Task: estimate the rev-vdW-DF2 result for adsorbed SiH3SiH2 on Ir(111) with preadsorbed Cl at 7.8 atoms/nm² (A = 1.03 nm²) (remark: a bond is so stretched that an adsorbate may be little more than its pieces; the search may have missed a lower arrangement of the layer).
Answer: d(Si_ads–Ir_surf), shortest 2.33 Å, d(H_ads–Ir_surf), shortest 1.63 Å, longest Si–H bond in the adsorbed species 1.50 Å and Si-Si bond length of the adsorbed species 2.89 Å